| Crystal | Symmetry | System | Functional | Remark | Result |
|---|---|---|---|---|---|
| BaSi2 (barium disilicide) | P4332, #212 | cobalt atom occupying a silicon lattice site, 1 in 32 | PBEsol+SOC | - | net spin moment of the cell 0.991 μB; largest spin moment on one atom 0.507 μB; largest orbital moment on one atom, in size 0.043 μB |
| Ga2Al | P4/mmm | (001) surface, 12.2 Å film | hybrid DFT (HSE06) | doubtful | density of states within about 0.2 eV of the Fermi level 0.324 states/eV per atom |
| Ta2MoWSi2C6 | Cm, #8 | - | hybrid DFT (HSE06) | - | volume 12.3 Å³ per atom |
| TiGe | - | film, in (001) orientation,, about 9 Å thick | DFT (PBEsol) | - | lattice constant a 3.574 Å; lattice constant b 9.528 Å; mean distance to the nearest neighbour 2.537 Å; height between the outermost atoms 7.709 Å |
| FeB-type HfSi | Pnma | (001) surface, 10.4 Å film | rev-vdW-DF2 | doubtful: it includes the strain energy of another functional's geometry | surface energy 2.60 J/m² |
| In4SiGeS10 | P1, #1 | - | DFT (PBEsol) | - | formation energy -0.45 eV per atom |
| Ta2Ru3IrAl2 | P4mm, #99 | (110)-oriented surface, 8.7 Å film | DFT (r2SCAN) | - | work function 4.70 eV |
| Pb2RuBiO6 | P21/c | (001) surface, 8.3 Å film | DFT-LDA | not the ground state; doubtful: it includes the strain energy of another functional's geometry | surface energy 0.87 J/m² |
| BaInGa2Ge | C2, #5 | (100)-oriented surface, 7.2 Å film | DFT (PBEsol) | - | mean distance to the nearest neighbour 2.789 Å; distance between the film's outermost nuclei 5.293 Å; shortest distance between two atoms 2.548 Å |
| Sr3Ir2Ga4 | C2/m | - | HSE12s | - | computed band gap 0.00 eV |
| RhHg2 | P4/mmm, #123 | cadmium atom occupying a mercury lattice site, 1 in 16 | WC | doubtful: it includes the strain energy of another functional's geometry | substitution energy -0.34 eV |
| PdZn8 | I4/mmm | - | SevenNet-0 (machine-learned potential) | - | elastic constant C11 68.26 GPa; elastic constant C12 92.09 GPa; elastic constant C13 73.63 GPa; elastic constant C33 94.53 GPa; elastic constant C44 -8.01 GPa |
| BaSr2AlO | Pmmm, #47 | neutral oxygen vacancy, 30-atom cell | DFT (r2SCAN) | - | density of states within about 0.4 eV of the Fermi level 0.728 states/eV per atom |
| Rh3Co7 | P-6m2 | Ru substituting for Co (site 2 of 4), 14.3% Ru | r2SCAN-L | - | density of states within about 0.4 eV of the Fermi level 1.119 states/eV per atom; spin polarisation near the Fermi level -20.29 %; net spin moment of the cell 11.84 μB; largest spin moment on one atom 1.851 μB |
| TaRu5Al4 | P4/mmm, #123 | copper atom occupying a ruthenium lattice site (next to 4 Al, 6 Ru and 4 Ta), 1 in 20 | SevenNet-l3i5 (machine-learned potential) | - | substitution energy 0.73 eV |
| Mg6LaCu2 | P4/mmm | Au substituting for Mg (site 2 of 3), 1 in 24 | DFT (PBEsol) | - | density of states within about 0.4 eV of the Fermi level 0.547 states/eV per atom |